First-principles data

With optB88-vdW, we obtain for I substituting for Se in Co3Sn2Se2 (R-3m) (1 in 8) (remark: doubtful: it includes the strain energy of another functional's geometry) a substitutional energy of 1.35 eV.
With PBEsol+D3(BJ), we obtain for a freestanding sheet of copper dioxide (No. 166) (1 layer) an average DOS within approximately ±0.2 eV of the Fermi level of 1.650 states/eV per atom.
With PBEsol, we obtain for Ir$_2$K$_2$Se$_3$Te (No. 8) (remark: doubtful) a reciprocal of the direction-averaged inverse hole effective mass of 0.848 m_e.
Calculations on Sc$_5$Si$_2$Te$_2$ (No. 64) with PET-OMat-S (machine-learned potential) yield an average volume per atom of 21.5 Å^3/atom.
Calculations on a neutral Mn-on-Ge antisite in a sheet of Mn2GeI6 (36-atom cell, from the pure elements) with HSE06 (remark: not the ground state; doubtful: it includes the strain energy of another functional's geometry) yield a defect formation enthalpy ΔH$_f$ of -1.83 eV.
With r2SCAN, we obtain for a neutral Ga vacancy (V$_\text{Ga}$) in C$_3$Ga$_2$Hf$_5$ (No. 12) (30-atom cell) an average DOS within approximately ±0.4 eV of the Fermi level of 0.319 states/eV per atom.
With r2SCAN, we obtain for Rh substituting for In (Rh$_\text{In}$) in delafossite silver indium oxide (No. 166) (1 in 7) a substitutional energy of 2.17 eV.
With HSE06, we obtain for Ta3Mo3C4N2 (P2) an average volume per atom of 10.5 Å^3/atom.
With r2SCAN, we obtain for Cu substituting for Cr (Cu$_\text{Cr}$) in Cr$_4$HfW (No. 216) (1 in 16) a unit cell dimension a of 6.905 Å, an avg. dopant–NN distance (6 neighbors) of 2.511 Å and a lattice volume change on a per-atom basis of 0.007 %.
With PBEsol, we obtain for Mo$_3$Nb$_2$Ti (No. 38) (remark: without LO-TO splitting) a highest optical phonon frequency at Γ of 285 cm^-1.
Calculations on the (110) surface of Ir2Sn3 (C2/c) (10.3 Å film) with HSE06 yield a workfunction of 4.49 eV.
Calculations on the (110) surface of wurtzite-derived Mg$_2$N$_3$Sb (No. 36) (10.2 Å film) with HSE06 yield a specific surface energy of 1.76 J/m^2.
With OFR2, we obtain for W substituting for Ta in TaPt2Pd (Pmmn) (1 in 8) an average DOS within approximately ±0.4 eV of the Fermi level of 0.486 states/eV per atom.
With HSE06, we obtain for Mn substituting for Al (next to 6 Al and 8 Ru) in Ru2Al3 (I4/mmm) (1 in 15) a substitutional energy of 1.45 eV.
Calculations on a neutral Sn-on-Hf antisite (site 3 of 3) in Hf3SnSSe7 (P3m1) (36-atom cell, from the pure elements) with optB86b-vdW (remark: doubtful: it includes the strain energy of another functional's geometry) yield a defect formation enthalpy ΔH$_f$ of 3.47 eV.
Calculations on the (001) surface of Nb$_8$Ta$_3$ (No. 12) (12.4 Å film) with HSE06 (remark: doubtful: it includes the strain energy of another functional's geometry) yield a specific surface energy of 2.69 J/m^2.
Calculations on a neutral Al vacancy (V$_\text{Al}$) (next to 13 Cu and 1 Ru) in Al$_3$Cu$_8$Ru (No. 156) (48-atom cell, from the pure elements) with HSE06 (remark: doubtful: it includes the strain energy of another functional's geometry) yield a defect formation enthalpy ΔH$_f$ of 1.99 eV.
Calculations on AgCa$_2$NRh (No. 123) with LDA yield a bulk modulus B of 96 GPa.
Calculations on Hf substituting for Hg (Hf$_\text{Hg}$) in wurtz-stannite Cu$_2$HgS$_4$Si (1 in 4) with PBEsol yield a substitutional energy of -1.18 eV.
With HSE06, we obtain for the (110) surface of C$_5$HfTa$_3$W (No. 107) (4.5 Å film) a theoretical energy gap of 0.00 eV.
With HSE06, we obtain for a neutral Ga vacancy (V$_\text{Ga}$) (site 1 of 3) in ordered Ga$_{0.5}$Al$_{0.5}$As (No. 156) (48-atom cell, from the pure elements) (remark: doubtful: it includes the strain energy of another functional's geometry) a defect formation enthalpy ΔH$_f$ of 4.20 eV.
With HSE06, we obtain for the (11$\bar{2}$0) surface of Fe$_2$NiPt (No. 166) (7.8 Å film) (remark: doubtful: it includes the strain energy of another functional's geometry) a specific surface energy of 1.65 J/m^2.
Calculations on Pb substituting for Si (site 1 of 3) in Ru6ZnSi5 (C2/m) (1 in 10) with r2SCAN yield a unit cell dimension a of 7.272 Å, a cell length b of 12.51 Å, a unit cell dimension c of 4.223 Å, an avg. dopant–NN distance (8 neighbors) of 2.669 Å and a lattice volume change on a per-atom basis of 4.157 %.
Calculations on HgMg$_2$Se$_4$Zn (No. 8) with PBEsol yield an electron band mass of 0.11 m_e.
With r2SCAN, we obtain for a neutral Al interstitial in Mg3Al2Se6 (R3) (33-atom cell) (remark: doubtful: the moment doesn't fit the electron count, so bands are partly filled on this k-mesh) a M$_{tot}$ per cell of 0.556 μB and a largest single-site spin moment (m$_{max}$) of 0.093 μB.
Calculations on the (111) surface of Ag$_3$Te (No. 221) (9.8 Å film) with HSE06 yield a workfunction of 4.49 eV.
With HSE06, we obtain for Au$_3$CuO$_8$Rb$_4$ (No. 8) (remark: doubtful: two programs disagree under PBEsol) a theoretical energy gap of 2.45 eV.
Calculations on a freestanding sheet of MnNi$_2$S$_6$ (No. 12) (1 layer) with r2SCAN+rVV10 yield a formation energy from the elements of -0.50 eV/atom.
Calculations on the (010) surface of MoO$_8$VW$_2$ (No. 35) (3.4 Å film) with r2SCAN (remark: doubtful) yield a workfunction of 5.63 eV.
With EAM (force field), we obtain for Au$_2$Pt$_7$ (No. 162) (remark: without LO-TO splitting) a highest optical phonon frequency at Γ of 142 cm^-1.
Calculations on Te substituting for Se (Te$_\text{Se}$) (next to 3 Cd and 3 Mg) in Cd$_2$MgSSe$_2$ (No. 156) (1 in 18) with r2SCAN+D3(BJ) yield a substitutional energy of 1.02 eV.
Calculations on a neutral O interstitial in Ba2La4Sb3O2 (I4/mmm) (33-atom cell, from the pure elements) with r2SCAN+D3(BJ) yield a defect formation enthalpy ΔH$_f$ of -4.11 eV.